Simulation summary

formula & system & theory & remark & specific resistance added to the clean boundary's [fΩ m²] & specific resistance [fΩ m²] & mean electron reflection probability [%] & Landauer conductance per area [×10¹⁵ S/m²] \\
\hline
Ru at the Σ3 (111)[1-10] symmetric tilt grain boundary (coherent twin) in fcc Rh & substituting for Rh, 5.33 solute atoms per nm² & LAK + Landauer transport & the same calculation in r2SCAN missed its lab check on pure metals' clean boundaries; the solute hardly binds there; the solute's site lies off the boundary plane; may not be converged & 0.0561 & 0.123 & 21.6 & 1.752 \\